Calculated properties

We ran HSE06-D3(BJ)//r2SCAN+rVV10 on the reaction O-H* + HfI4 → O-HfI3* + HI at a full inhibitor layer of butylphosphonic acid (bound by BuPO3H2 + OH* → PC4H10O3* + H2O; 3.3 per nm²), less one molecule per cell, on amorphous HfO2 with 6.7 OH per 100 Å² of surface (simulation cell cross-section 1.19 nm²) (remark: not checked against measurements; one patch of a glass that a learned potential made) and found that its net reaction energy with reactants and products at infinite separation is -0.62 eV.
When the H⁻ + CF3CHOH⁺ ion-pair channel of gas-phase CF3CH2OH under electron impact (parent molecule: 2,2,2-trifluoroethanol) is calculated with r2SCAN-D4//ωB97X-D3(BJ) (remark: not checked against measurements), the thermodynamic threshold energy at 0 K is 11.50 eV.
When an added C atom (bonded to 1 H at 1.15 Å, 1 O at 1.22 Å and 1 Zn at 2.02 Å; 2.3 Å into the amorphous InGaZn4O7 from the interface) at C on O's site with added H (charge +3; 1.8 Å into the amorphous InGaZn4O7 from the interface) in a stack of amorphous InGaZn4O7 with an amorphous Al2O3 overlayer is calculated with hybrid DFT (HSE06) (remark: one small model of the interface; includes a wider rearrangement of the stack; a lower structure may be missing), the IAO-derived net atomic charge q(C) in the ground state is -0.17 e.
When the etch step *Cu + *Cl → CuCl(g) (the Cu is an adatom, and takes Cl from the terrace) on Cu(111) with its terrace covered by 1.1 Cl per nm² (0.88 nm^2 surface supercell) is calculated with r2SCAN+rVV10, the q_Bader(Cl, reacting atom) at the TS is -0.58 e.
When polar orthorhombic (Pca21) Hf0.25Zr0.75O2 with Ba on 6.25% of the cation sites and compensating vacancies on 3.12% of the O sites (stress-free, one quasi-random Zr23Hf7Ba2O62 cell, single domain, axis 1 the long one and 3 along the polarization as counted from fluorite) is calculated with DFT (r2SCAN) (remark: not checked against measurements), the piezoelectric tensor component e33 is -1.47 C/m², the piezoelectric tensor component e31 is -1.85 C/m², the piezoelectric tensor component e32 is -2.17 C/m², the piezoelectric tensor component e15 is -0.45 C/m² and the piezoelectric tensor component e24 is 0.48 C/m².
When TiO2 (anatase, 16 f.u.) with Ti partially replaced by 1 Ga and 1 P (most stable of the configurations tested, unstressed, P1 space group, axes in the ideal anatase setting with a ≤ b) is calculated with PBEsol on r2SCAN+rVV10 geometries (remark: not checked against measurements), the average titanium Born charge along a is 6.63 e, the mean titanium dynamical effective charge along the b axis is 5.99 e, the avg. Ti Born effective charge (BEC, cc component) is 5.37 e, the average gallium Born charge along a is 2.93 e, the mean gallium dynamical effective charge along the b axis is 4.15 e and the avg. Ga Born effective charge (BEC, cc component) is 3.92 e.
When a surface Ru atom (bonded to 9 Ru, and to O and C of the adsorbate; level with the adsorbate-free surface's top heavy atom; one of 2 alike) beside the adsorbed product of the step Ru(dmbd)(CO)3 → Ru(dmbd)(CO)2* + CO* (dmbd = 2,3-dimethylbutadiene) on Ru(0001) (clean surface) (θ = 0.99 nm⁻²) is calculated with RPBE ΔSCF on r2SCAN+rVV10 geometries (remark: its lab check passed, but had no case like this; the product may have lower forms), the Ru 3d5/2 BE (vs. E_F, one-point calibration to experiment) is 279.82 eV and the Ru 3d5/2 core-level shift with respect to the substrate line is -0.17 eV.
When gaseous dioxane (name: 1,4-dioxane) is calculated with ωB97M-V//ωB97X-D3(BJ), the change in cation energy upon geometry optimization from the neutral structure is -0.37 eV.
When HNEtMe adsorbed on β-Si3N4(0001) with 6.0 NH2 and 6.0 NH per nm² (adsorbed without dissociation, 0.67/nm²) is calculated with rev-vdW-DF2//r2SCAN+rVV10 (remark: not checked against measurements), the binding energy to the surface (negative if bound) is -0.40 eV.
When the breakdown of surface-bound Al(CH3CH(CH2)CH3)F2 into AlF2 and CH3CH(CH2)CH3 adsorbates on the aluminum-terminated (110) face of γ-phase TiAl is calculated with RPBE//rev-vdW-DF2 (remark: this method puts whole depositions too far uphill), the energy change of the surface reaction, each species adsorbed on its own is 0.44 eV.
We ran transition-state theory on HSE06-D3(BJ)//r2SCAN+rVV10 on (dimethylamino)trimethylsilane adsorbed on amorphous Al2O3 with 7.2 F per nm² (1.11 nm² cell, gas at 10 Pa) (remark: not checked against measurements; one patch of a glass that a learned potential made; the slab has a lower form) and found that its log10 θ_mol,eq (fractional, non-reactive) at 250 °C is 0.0.
When the ligand transfer F* + AlCl(CH3)2 → CH3* + AlFCl(CH3), which hands CH3 to a top Hf atom (originally bonded to 6 F) on amorphous HfOF2 (a-HfOF2) (1.39 nm^2 surface supercell) is calculated with RPBE//r2SCAN+rVV10 (remark: r2SCAN+rVV10 missed its lab check on barriers; a higher saddle may lie on the way; a lower path may exist; one site of one small amorphous model; the barrier may be largely the molecule's release from another site), the activation barrier relative to the adsorbed state is 1.19 eV, the apparent activation barrier relative to the separated reactants is 0.73 eV, the energy barrier of the back reaction from the adsorbed products is 1.35 eV and the overall energy barrier, desorption included (largest energy rise from any state to any later state) is 1.19 eV.
When NbF2/NbSi2(10-12) (Si-terminated) is calculated with rev-vdW-DF2 (remark: the surface itself rearranges), the net Bader charge of the adsorbate is 0.11 e, the ΔΦ_ads at an area of 1.53 nm² per adsorbate is 0.22 eV and the highest adsorbate normal-mode frequency (harmonic approximation) is 611 1/cm.
When Si diffusing by the vacancy mechanism in metallic rhodium (Fm-3m) (Rh-site substitutional–vacancy pair, vacancy also on the Rh site) is calculated with DFT (r2SCAN), the Bader charge of Si in the lowest-energy configuration is 0.63 e, the magnetic moment of Si in the lowest-energy state is 0.0 μ_B, the relaxation volume in the lowest-energy state is -6.6 Å^3 and the minimum Si-Rh distance in the ground state is 2.60 Å.
We ran PBE0-D3(BJ) on r2SCAN+rVV10 geometries on one He atom in OSG network (SiCOH) of composition Si32C16O48H32 whose bridging units are 25% CH2 (remark: not checked against measurements; the glass is a bond-switching model) and found that its median activation energy of permeability for 5 model cells (peak of the lowest-barrier path across the glass, gas-phase reference) is 0.19 eV and its median E_a for diffusion (highest transition state on the easiest route through the glass vs. the most stable site, n = 5 cells) is 0.24 eV.
When gaseous SiF3(OEt) (name: ethoxytrifluorosilane) is calculated with binary-encounter-Bethe (BEB) theory on Hartree-Fock orbitals with an ωB97M-V threshold (remark: not checked against measurements), the maximum total electron ionization cross section σ_max is 10.8 Å² and the electron energy at the ionization cross section maximum is 101 eV.
When wurtzite AlN with Sr on 8.33% of the cation sites and Si on 8.33% of the cation sites (stress-free, one quasi-random Al40Sr4Si4N48 cell, single domain) is calculated with DFT-PBEsol (remark: not checked against measurements), the C11 is 313 GPa, the C12 is 123 GPa, the C13 is 107 GPa, the C33 is 313 GPa and the C44 is 91 GPa.
We ran harmonic transition-state theory on RPBE//rev-vdW-DF2 on the dissociation step *CCHCO → *CHC + *CO on the (111) facet of Ir and found that its log10 of the forward rate constant in s⁻¹ at 200 °C is 6.9, its log10 of the forward rate constant in s⁻¹ at 300 °C is 8.1, its log10 of the forward rate constant in s⁻¹ at 400 °C is 9.0 and its log10(k_rev/s⁻¹) at 300 °C, per site at unit coverages is 2.2.
When a polar Pca2_1 Hf0.5Zr0.5O2(001) slab between the Hf faces of two HfN(111) electrodes shorted together (film thickness 8 cation planes, ordered cation arrangement, misfit strain taken up by rock-salt HfN, sharp interfaces, no domain walls, P measured from cubic fluorite) is calculated with RPBE on r2SCAN+rVV10 geometries (remark: the same calculation in r2SCAN+rVV10 missed its lab check; the electrode is strained by up to 5.3%; includes any change in the interface's bonding), the change in electron Schottky barrier height on polarization reversal (P away from minus toward the electrode) is 0.30 eV.
We ran r2SCAN + SOC on Cd3Y (Cmcm) (geometry optimized at the r²SCAN level, axis convention c < a < b) and found that its average Fermi velocity is 6.88 ×10⁵ m/s.
When the aqueous equilibrium [WO3(OH)]⁻ + H3PO4 + H2O ⇌ [WO2(HPO4)(OH)(H2O)2]⁻ (ligand, in any protonation state: phosphate) is calculated with ωB97M-V/SMD//B3LYP-D4 with 12 explicit outer waters plus a DLPNO-CCSD(T) correction found without them (remark: not checked against measurements, and ωB97M-V/SMD's mean absolute error on binding constants is 1.8 log units), the log_10 K (25 °C) is 5.5.
We ran r2SCAN-D4//ωB97X-D3(BJ) on the gas-phase dissociative ionization e⁻ + ZrHF → ZrH⁺ + F + 2 e⁻ (remark: not checked against measurements) and found that its thermodynamic threshold energy at 0 K is 13.49 eV.
We ran scalar-relativistic r2SCAN on the Ni + Lu system (two neutral atoms in free space) (lowest state identified, spin-unrestricted SCF) and found that its total spin squared ⟨S²⟩ at an interatomic distance of 1.3 Å is 0.88, its total spin squared ⟨S²⟩ at an interatomic distance of 1.4 Å is 0.76, its total spin squared ⟨S²⟩ at an interatomic distance of 1.5 Å is 0.76, its total spin squared ⟨S²⟩ at an interatomic distance of 1.6 Å is 0.77, its total spin squared ⟨S²⟩ at an interatomic distance of 1.8 Å is 0.77 and its total spin squared ⟨S²⟩ at an interatomic distance of 2 Å is 0.78.
We ran DFT-PBEsol on the Al adatom on Al/Ni-terminated D513 Ni2Al3(01-11) (bulk-truncated surface, most stable termination) (remark: the same calculation in r2SCAN missed its lab check on pure metals' adatoms; this ideal face wouldn't be stable in equilibrium) and found that its migration barrier parallel to [100] is 0.40 eV, its diffusion activation energy parallel to [100], including the defect formation energy, for the stoichiometric crystal at 300 °C is 0.69 eV, its diffusion barrier E_m perpendicular to [100] is 0.63 eV and its diffusion activation energy Q = E_f + E_m across [100], stoichiometric crystal at 300 °C is 0.91 eV.